According to hybrid DFT (HSE06), BaAgZn2(11-20) surface (space group R3m) (9.0 Å thick) has a vacuum work function of 2.95 eV. At the optB86b-vdW level, TaNi3(10-10) surface (space group P63/mmc) (8.8 Å thick) shows a vacuum work function of 4.77 eV. At the hybrid DFT (HSE06) level, the (11-20) surface of Ni3AuSn6 (space group R-3m) (6.4 Å film) shows a vacuum work function of 4.47 eV. At the DFT-PBEsol level, Nb4NiAs(101) surface (space group P4/mcc) (3.9 Å thick) shows a vacuum work function of 4.15 eV. At the r²SCAN+SOC level, Ti3Ta2C4(001) surface (space group C2/m) (6.5 Å thick) shows a vacuum work function of 3.81 eV. At the v2-sregTM level, the (100) surface of CaRhPtGa2 (space group P4/nmm) (4.2 Å film) shows a vacuum work function of 3.93 eV. At the hybrid DFT (HSE06) level, the (010) surface of TaW2Mo (space group Immm) (6.7 Å film) shows a vacuum work function of 4.84 eV. According to r²SCAN+rVV10, Ti3Ni2Si4(001) surface (space group C2/m) (13.6 Å thick) has a vacuum work function of 3.92 eV. At the WC level, Ca4PtAu(001) surface (space group C2/c) (10.9 Å thick) shows a vacuum work function of 2.04 eV. At the TM level, SrCa2Zn2(100) surface (space group I4/mmm) (7.4 Å thick) shows a vacuum work function of 2.72 eV. At the DFT (r2SCAN) level, the (101) surface of Mn4FeAl5 (space group P4/mmm) (11.0 Å film) shows a vacuum work function of 3.89 eV. At the DFT-PBEsol level, NbMoN(101) surface (space group P4/nmm) (11.4 Å thick) shows a vacuum work function of 4.32 eV. According to DFT (LDA), U2PN2(10-11) surface (space group P-3m1) (8.7 Å thick) (remark: doubtful) has a vacuum work function of 2.66 eV. According to hybrid DFT (HSE06), the (10-10) surface of Y2SnC (space group P63/mmc) (9.3 Å film) has a vacuum work function of 2.84 eV. According to OFR2, a thin (111)-oriented layer of PdIn2 (ca. 7 Å thick) has a vacuum work function of 4.10 eV. At the DFT (r2SCAN) level, Mg2Pd2In3(100) surface (space group C2/m) (13.7 Å thick) shows a vacuum work function of 4.06 eV. According to PBEsol+SOC, the (311) surface of L12 Ni3Fe (space group Pm-3m) (4.2 Å film) has a vacuum work function of 4.81 eV. At the DFT (r2SCAN) level, CrPt3(0001) surface (space group P63/mmc) (11.2 Å thick) shows a vacuum work function of 5.23 eV. According to r²SCAN+D3(BJ)+SOC, a 2D slab of GeSeTe (space group C2/m) (1-layer-thick film) has a vacuum work function of 4.78 eV. According to hybrid DFT (HSE06), the (110) surface of TaAu4 (space group I4/mmm) (6.2 Å film) has a vacuum work function of 4.66 eV. At the hybrid DFT (HSE06) level, Mg2PdAl(11-20) surface (space group P63/mmc) (10.9 Å thick) shows a vacuum work function of 4.22 eV. At the optB86b-vdW level, Nb2Ru3Al(110) surface (space group P4/mmm) (8.7 Å thick) shows a vacuum work function of 4.61 eV. At the hybrid DFT (HSE06) level, Ta3Mo5(100) surface (space group I4mm) (9.0 Å thick) shows a vacuum work function of 4.63 eV. According to hybrid DFT (HSE06), L21 NbCo2Ga(110) surface (4.2 Å thick) (remark: doubtful) has a vacuum work function of 4.47 eV.